DFT results

compound, space group, functional, result
elpasolite K₂NaCrF₆, -, r²SCAN+U, crystallographic density Dx 3.17 g/cm³; ΔE vs. competing phases -43 meV atom⁻¹
Rb₂MoSe₄, Pnma, r²SCAN+rVV10, crystallographic density Dx 4.23 g/cm³; ΔE vs. competing phases -20 meV atom⁻¹; cohesive energy Ec 3.62 eV per atom
NO₃Br, P2₁2₁2₁, r²SCAN+rVV10, crystallographic density Dx 2.84 g/cm³; ΔE vs. competing phases 69 meV atom⁻¹; cohesive energy Ec 3.05 eV per atom
MoSI, P2₁/m, r²SCAN, crystallographic density Dx 5.18 g/cm³; ΔE vs. competing phases 177 meV atom⁻¹; cohesive energy Ec 3.83 eV per atom
FeCr₂Te₄, C2/m, r²SCAN+rVV10, crystallographic density Dx 6.66 g/cm³; ΔE vs. competing phases 42 meV atom⁻¹; cohesive energy Ec 3.52 eV per atom; N(EF) 0.35 per eV per atom
RbVO₃, Pbcm, r²SCAN, crystallographic density Dx 3.56 g/cm³; ΔE vs. competing phases -20 meV atom⁻¹; cohesive energy Ec 5.33 eV per atom
Gd₂Ni₇, R-3m, r²SCAN, crystallographic density Dx 9.62 g/cm³; ΔE vs. competing phases -5 meV atom⁻¹; cohesive energy Ec 4.82 eV per atom; N(EF) 0.78 per eV per atom
Tm₃AuN, Pm-3m, r²SCAN, crystallographic density Dx 11.95 g/cm³; ΔE vs. competing phases 107 meV atom⁻¹; N(EF) 0.85 per eV per atom
Li₂In₃, P4/m, GGA-PBEsol, crystallographic density Dx 5.76 g/cm³; N(EF) 0.33 per eV per atom
PbB₂O₃F₂, P31m, GGA-PBEsol, crystallographic density Dx 6.23 g/cm³
YPd2Bi, Fm-3m, r²SCAN, crystallographic density Dx 10.36 g/cm³; cohesive energy Ec 4.41 eV per atom; N(EF) 0.27 per eV per atom
Cr2CH2, P-3m1, r²SCAN+rVV10, crystallographic density Dx 5.31 g/cm³; ΔE vs. competing phases 89 meV atom⁻¹; cohesive energy Ec 4.02 eV per atom; N(EF) 0.46 per eV per atom